Ge3C (P-3m1) was studied in DFT-PBEsol, where its lowest optical-branch frequency at the BZ center (negative for an imaginary mode) equals 51.06 cm^-1. LaH2Br (R-3m, No. 166) was studied in r²SCAN+D3(BJ), where its lowest optical-branch frequency at the BZ center (negative for an imaginary mode) equals 42.19 cm^-1. BaO2 (Immm, No. 71) was studied in vdW-DF2, where its lowest optical-branch frequency at the BZ center (negative for an imaginary mode) equals 136.6 cm^-1. Within hybrid DFT (HSE06), A15 V3Sb (Pm-3n, No. 223) is found to have a lowest optical-branch frequency at the BZ center (negative for an imaginary mode) of -54.33 cm^-1. Within DFT-PBEsol, CsRbLa2O4 (P-6m2, No. 187) (+1.5% isotropic strain within the (0001) plane) is found to have a lowest optical-branch frequency at the BZ center (negative for an imaginary mode) of 33.70 cm^-1, a mean electronic dielectric constant ε∞ of 4.049, a n_avg (long-wavelength limit, mean over directions) of 2.012 and a linear birefringence (e-ray index minus o-ray index) of -0.131. NaAlTe2 (C2, No. 5) was studied in DFT (r2SCAN), where its lowest optical-branch frequency at the BZ center (negative for an imaginary mode) equals 38.19 cm^-1, its mean electronic dielectric constant ε∞ equals 3.297 and its n_avg (long-wavelength limit, mean over directions) equals 1.816. Within PET-MAD-S 1.6 (machine-learned potential), Pb2Mg2SeSTe2 (Pm, No. 6) is found to have a lowest optical-branch frequency at the BZ center (negative for an imaginary mode) of 37.72 cm^-1. In2Ga3P3Sb2 (R3m, No. 160) was studied in DFT-PBEsol, where its lowest optical-branch frequency at the BZ center (negative for an imaginary mode) equals 26.54 cm^-1.